Calculated properties

orthorhombic SnHfTe4 in Cmc21 by r2SCAN+rVV10 and r2SCAN (remark: signs depend on the cell's orientation) => piezoelectric matrix element e15 (stress-charge form) 0.05 C/m², piezoelectric matrix element e24 (stress-charge form) 0.24 C/m², piezoelectric matrix element e31 (stress-charge form) 0.03 C/m², piezoelectric matrix element e32 (stress-charge form) 0.13 C/m², piezoelectric matrix element e33 (stress-charge form) 0.16 C/m²